Calculated properties

Cr2Rh5Pt (space group I4/mmm) by DFT-PBEsol -> D(E) averaged from about 0.2 eV below to about 0.2 eV above EF 0.931 states/eV per atom, electron spin polarization in an energy window around EF 43.30 %, largest on-site spin moment 1.882 μ_B, E_MCA (positive: easy axis, negative: easy plane) 0.135 meV/atom, magnetocrystalline anisotropy energy per unit volume (positive values favor an easy axis) 1.629 MJ/m³